DFT results

Q: What does DFT-r2SCAN give for Ca₂CuAu₄Al₃ (space group P4̄m2)?
A: The copper 3d occupation number per atom is 9.8, the centroid of the occupied Cu 3d PDOS (EF = 0) is -2.54 eV, the gold 5d occupation number per atom is 9.7, the centroid of the occupied Au 5d PDOS (EF = 0) is -5.41 eV, the aluminum 3p occupation number per atom is 2.7 and the centroid of the occupied Al 3p PDOS (EF = 0) is -3.16 eV.

Task: estimate the r²SCAN+rVV10 result for RbAg₂AsCl₈ (space group P1̄).
Answer: arsenic 4p occupation number per atom 2.3, chlorine 3p occupation number per atom 5.4 and centroid of the occupied Cl 3p PDOS (EF = 0) -2.64 eV

Q: What does DFT-r2SCAN give for Sc₂AlGe₂ (space group P4/mbm)?
A: The germanium 4p occupation number per atom is 3.1 and the centroid of the occupied Ge 4p PDOS (EF = 0) is -3.74 eV.

Task: estimate the r²SCAN+rVV10 result for RbKPdS2 (space group Imm2).
Answer: rubidium 4p occupation number per atom 6.0, occupied Rb 4p band center relative to the valence band maximum -10.88 eV, potassium 3p occupation number per atom 6.0, occupied K 3p band center relative to the valence band maximum -13.98 eV, palladium 4d occupation number per atom 8.9 and occupied Pd 4d band center relative to the valence band maximum -2.40 eV

Q: What does DFT-r2SCAN give for Ti₂PtCu (space group I4/mmm)?
A: The titanium 3d occupation number per atom is 2.9, the centroid of the occupied Ti 3d PDOS (EF = 0) is -1.91 eV, the platinum 5d occupation number per atom is 8.9, the centroid of the occupied Pt 5d PDOS (EF = 0) is -4.19 eV, the copper 3d occupation number per atom is 9.6 and the centroid of the occupied Cu 3d PDOS (EF = 0) is -3.39 eV.

Q: What does DFT-r2SCAN give for La₅AgZn₄ (space group P4/mmm)?
A: The lanthanum 5d occupation number per atom is 2.6, the centroid of the occupied La 5d PDOS (EF = 0) is -1.55 eV, the lanthanum 4f occupation number per atom is 0.2, the centroid of the occupied La 4f PDOS (EF = 0) is -1.02 eV, the silver 4d occupation number per atom is 9.7 and the centroid of the occupied Ag 4d PDOS (EF = 0) is -5.04 eV.

Q: What does DFT-r2SCAN give for Ba₂NbWN₅ (space group Cmc2₁)?
A: The barium 5p occupation number per atom is 5.9, the occupied Ba 5p band center relative to the valence band maximum is -11.61 eV, the niobium 4d occupation number per atom is 3.2, the occupied Nb 4d band center relative to the valence band maximum is -2.67 eV, the tungsten 5d occupation number per atom is 3.6 and the occupied W 5d band center relative to the valence band maximum is -3.88 eV.

Q: What does r²SCAN+rVV10 give for C12H8CdI2N2 (space group C2/c)?
A: The carbon 2p occupation number per atom is 2.7, the occupied C 2p band center relative to the valence band maximum is -5.27 eV, the iodine 5p occupation number per atom is 5.6 and the occupied I 5p band center relative to the valence band maximum is -0.88 eV.

Task: estimate the r²SCAN+rVV10 result for Rb₂Mg₂InBr₇ (space group I4/mmm).
Answer: rubidium 4p occupation number per atom 6.0, occupied Rb 4p band center relative to the valence band maximum -9.43 eV, indium 5s occupation number per atom 2.0, occupied In 5s band center relative to the valence band maximum -1.75 eV, indium 5p occupation number per atom 0.7 and bromine 4p occupation number per atom 5.7

Q: What does DFT-r2SCAN give for MgSc₂HfS₆ (space group R3)?
A: The scandium 3d occupation number per atom is 1.6, the hafnium 5d occupation number per atom is 2.5, the sulfur 3p occupation number per atom is 4.9 and the occupied S 3p band center relative to the valence band maximum is -2.16 eV.

Q: What does r²SCAN+rVV10 give for Sr₂InTeS₅ (space group Cmc2₁)?
A: The sulfur 3p occupation number per atom is 4.9 and the centroid of the occupied S 3p PDOS (EF = 0) is -3.26 eV.

Task: estimate the DFT-r2SCAN result for ScPd3Ga3 (space group R-3).
Answer: scandium 3d occupation number per atom 1.8, centroid of the occupied Sc 3d PDOS (EF = 0) -2.55 eV, palladium 4d occupation number per atom 9.3, centroid of the occupied Pd 4d PDOS (EF = 0) -3.70 eV, gallium 4s occupation number per atom 1.1 and centroid of the occupied Ga 4s PDOS (EF = 0) -6.88 eV